DFT results

With r²SCAN+D4, we obtain for hexagonal LiC$_{12}$ (P6/mmm, no. 191) a bulk elastic modulus of 162 GPa.

With r²SCAN+rVV10, we obtain for orthorhombic Ca$_{2}$Ga$_{2}$O$_{5}$ (Ima2, no. 46) a bulk elastic modulus of 149 GPa.